Mo(110), with half a layer of O in threefold hollows (2×1), surface Mo atom (bonded to O and 10 Mo, and to Cl of the adsorbate; 1.1 Å below the adsorbate-free surface's top heavy atom; one of 5 alike) beside reacted MoCl5 (split into Cl4Mo (on Mo and O) and Cl (on Mo)), coverage 0.89 per nm² | r²SCAN ΔSCF on r²SCAN+rVV10 geometries (remark: its lab check passed, but had no case like this; other products may be lower) | Mo 3d5/2 binding energy (referenced to the Fermi level, calibrated to one measured line) 228.12 eV | Mo 3d5/2 core-level shift with respect to the substrate line 0.22 eV | initial-state contribution to the substrate-referenced molybdenum 3d5/2 binding-energy shift 0.36 eV | ΔBE_final(Mo 3d5/2) vs. substrate peak -0.14 eV